Simulation summary

We ran r2SCAN+rVV10 on O-phase Ti2NbAl and found that its ΔHf is -0.3 eV per atom.
We ran DFT-PBEsol on tetragonal Sc2RuBe [P4/mmm] and found that its crystal density is 5.24 g/cm³ and its density of states at the Fermi energy is 0.65 per eV per atom.
We ran r2SCAN, for one domain at 0 K on rhombohedral LiTaO2 [R3m] and found that its absolute c-axis piezoelectric strain coefficient d33 is 0.3 pC/N.
When rhombohedral Li2Mg2In [R-3m] is calculated with DFT-r2SCAN, the net magnetization is 0.0 μB per atom.
When CsSbO2 [P21/m] is calculated with HSE06+D3, the calculated minimum direct energy gap is 4.00 eV and the crystal density is 5.25 g/cm³.
We ran DFT-r2SCAN on monoclinic ScO(CO2)(OH) [C2/m] and found that its crystal density is 2.25 g/cm³ and its cohesive energy Ec is 5.75 eV per atom.
When hexagonal NaHg3 [P63/mmc] (wavelength: 800, thickness: 10) is calculated with DFT-PBEsol, the minimum plasma energy over polarizations is 5.45 eV, the principal plasma energy ratio ħω_p,mid/ħω_p,max is 0.85, the reflectance (800 nm) is 63 %, the negative of the ratio of the real to the imaginary part of the permittivity at 800 nm is 0.23, the CIELAB L* is 86 and the a* is -2.
We ran DFT-r2SCAN on Sr4NiAu [P21/c] and found that its width of the transparency window above the lowest plasmon is 0.00 eV, its photon-energy span of the hyperbolic band is 0.00 eV, its chroma in the L*a*b* color space is 5, its CIELAB L* is 79, its a* is 1 and its CIE b* is 5.
When orthorhombic trisodium dithiophosphate (Na3PO2S2) [Cmc21] is calculated with r2SCAN+rVV10, the ΔHf is -1.7 eV per atom.
We ran r2SCAN+rVV10 on Ga7Sb5Se2I2 [Imm2] and found that its energy separation to the next band at the valence band maximum is 0.43 eV, its minimum interband spacing to the next-higher band over near-edge electron states is 0.23 eV, its smallest separation ΔE_min to the next band for near-edge hole states is 0.37 eV and its electron effective mass averaged in the layer plane is 0.12 mₑ.
We ran DFT-r2SCAN on Ni2HfS2 [P-3m1] and found that its ΔHf is -0.9 eV per atom.
When tetragonal LuOs2Si2 [I4/mmm] is calculated with phonons alone in r2SCAN, at 300 K, the electronic mean free path ℓ at T = 300 K calculated with r²SCAN is 6.4 nm.
We ran r2SCAN+rVV10 on CsCuBr2 [I-4m2] (remark: without LO-TO splitting) and found that its top zone-centre optical mode is 154 cm^-1.
We ran DFT-r2SCAN on hexagonal NbSb [P-6m2] and found that its crystal density is 8.40 g/cm³, its decomposition energy ΔEd (compound minus competing phases) is 125 meV per atom, its cohesive energy Ec is 4.72 eV per atom and its density of states at the Fermi energy is 0.22 per eV per atom.
When hexagonal ReTc2C [P-6m2] is calculated with r2SCAN with the coupling to phonons, the γ (r2SCAN) is 6.96 mJ/(mol K²).
We ran r2SCAN+rVV10 on KGeP [P63mc] and found that its ΔHf is -0.4 eV per atom.
We ran r2SCAN, from the optical spectrum on tetragonal MoI4F2 [I4/mmm] and found that its conduction-electron plasma energy is 1.22 eV.
We ran r2SCANh on orthorhombic GeSiSbP3 [Pnma] and found that its net magnetization is 0.0 μB per atom.
We ran DFT-HSE06 on cubic LiTlO2 [Fd-3m] and found that its calculated energy band gap is 2.1 eV.
When PbZrO3 [R-3c] is calculated with DFT-r2SCAN, the net magnetization is 0.0 μB per atom.
When orthorhombic chromium(III) arsenate (CrAsO4) [Cmmm] (transition: Néel) is calculated with r2SCAN fit to orders, the Weiss temperature θ from a fit to spin-configuration energies is -270 K, the width of the magnon spectrum from mapping the energies of magnetic orders onto a spin model is 39 meV and the spin-wave velocity (total-energy mapping) is 16.9 km/s.
When cubic CsCaLuF6 [F-43m] is calculated with r2SCAN+rVV10, the average volume per atom is 19 A^3/atom.
When monoclinic Hg2Si2O5 [C2] is calculated with DFT-HSE06, the calculated minimum direct energy gap is 4.34 eV.
We ran isotropic Eliashberg theory in r2SCAN on Y2B3C5 [Amm2] and found that its isotropic Eliashberg Tc (r2SCAN) is 11.3 K.
We ran DFT-r2SCAN on orthorhombic BaCdO2 [Cmc21] and found that its net magnetization is 0.0 μB per atom.
We ran DFT-r2SCAN on BiAsO4 [I41/a] and found that its effective mass of electrons is 0.60 mₑ.
We ran DFT-r2SCAN on monoclinic AuAlSe2 [Cc] and found that its average volume per atom is 25 A^3/atom.
We ran r2SCAN+rVV10 on AgNbCl6 [C2] and found that its crystal density is 3.31 g/cm³, its decomposition energy ΔEd (compound minus competing phases) is 32 meV per atom and its cohesive energy Ec is 3.55 eV per atom.
When YbNiPF [P4/nmm] is calculated with DFT-PBEsol, the electrical resistivity at 300 K is 33 μΩ-cm.
We ran DFT-r2SCAN on scheelite-type lithium scandium tetrafluoride and found that its ΔHf is -3.9 eV per atom.
When orthorhombic TlCa2SbTe4 [Cmmm] is calculated with DFT (LDA), the crystal density is 6.19 g/cm³.
When monoclinic LuRh3O6 [C2/m] (temperature: 300) is calculated with Boltzmann equation in PET-MAD, on a structure that the potential relaxed and DFT didn't, the mean lattice thermal conductivity κL at 300 K (BTE, machine learning potential) is 18.69 W/mK, the largest principal value of the lattice thermal conductivity tensor at 300 K (machine learning interatomic potential, phonon BTE) is 27.98 W/mK, the lattice thermal conductivity along the least conductive direction at 300 K (BTE, machine-learned potential) is 6.88 W/mK, the max-to-min anisotropy ratio of the phonon thermal conductivity at 300 K from BTE calculations with a machine-learned force field is 4.06, the direction-averaged LTC in the isotopically pure limit at 300 K (MLP-based phonon BTE) is 18.70 W/mK and the mean relative phonon linewidth at 300 K (BTE, machine-learning potential) is 0.9 %.